First-principles data

C$_{8}$H$_{4}$F$_{2}$O$_{2}$ [C2/c]; LDA (remark: doubtful: it relaxed to a cell whose proportions differ from the given one's by over 8%); formation enthalpy: -0.37 eV atom⁻¹
CuInTe2 [I-42d]; HSE06 (remark: doubtful: it includes the strain energy of another functional's geometry); formation enthalpy: -0.43 eV atom⁻¹; vs measured: formation enthalpy -107.1 kJ/mol
Be$_{4}$HgTe$_{5}$ (beryllium mercury telluride) [I$\bar{4}$m2]; WC (remark: doubtful: it includes the strain energy of another functional's geometry); formation enthalpy: -0.28 eV atom⁻¹
Hf$_{3}$Te$_{2}$Se [R32]; r2SCAN; formation enthalpy: -0.93 eV atom⁻¹
TeS$_{2}$ [P6$_{3}$/mmc]; r²SCAN+D3(BJ); formation enthalpy: 0.28 eV atom⁻¹
MgSbS2I [C2/m]; r2SCAN; formation enthalpy: -0.91 eV atom⁻¹
beta-MnO2 [P42/mnm]; r2SCAN (remark: doubtful: it includes the strain energy of another functional's geometry); formation enthalpy: -2.02 eV atom⁻¹; vs measured: formation enthalpy -520.03 kJ/mol (pyrolusite, 298 K)
LiScRhSb (lithium scandium rhodium antimonide) [F$\bar{4}$3m]; RPA@r²SCAN; formation enthalpy: -0.91 eV atom⁻¹
Ru$_{3}$Ir intermetallic [Immm]; TM (remark: doubtful: it includes the strain energy of another functional's geometry); formation enthalpy: 0.51 eV atom⁻¹
TiOBr [Pmmn]; HSE06 (remark: doubtful: it includes the strain energy of another functional's geometry); formation enthalpy: -2.25 eV atom⁻¹
TiPtSe2Te2 [P3m1]; r²SCAN+D3(BJ); formation enthalpy: -0.72 eV atom⁻¹
ZrHf$_{2}$Se$_{5}$Te [P3m1]; rMS-RPBEl (remark: doubtful: it includes the strain energy of another functional's geometry); formation enthalpy: -1.21 eV atom⁻¹
ordered Sn$_{0.5}$Ge$_{0.5}$S [R$\bar{3}$m]; r2SCAN; formation enthalpy: -0.26 eV atom⁻¹
ordered Cu$_{2}$Zn$_{0.5}$Hg$_{0.5}$SnSe$_{3}$Te [Cm]; r2SCAN; formation enthalpy: -0.35 eV atom⁻¹
Nb$_{2}$ZrSiC$_{4}$ [R3m]; PBEsol; formation enthalpy: -0.35 eV atom⁻¹
Zn7MgSe7Te [P3m1]; PBEsol; formation enthalpy: -0.68 eV atom⁻¹